Calculated properties

| compound | symmetry | theory | result |
|---|---|---|---|
| La4MnOS6 | P63mc | DFT-r2SCAN | electron density of states mass 4.2 m_e; effective density of conduction states at 300 K 2.2e+20 per cm³; distance to the next conduction band of its spin 0.00 eV; hole mass 1.7 m_e; hole density of states mass 2.9 m_e; effective density of valence states at 300 K 1.3e+20 per cm³ |
| ZrNi2Rh intermetallic | #123 | DFT-r2SCAN | colour CIELAB (L*) 83; colour CIELAB (a*) -2; colour CIELAB (b*) -2; colour CIELAB (C*) 3 |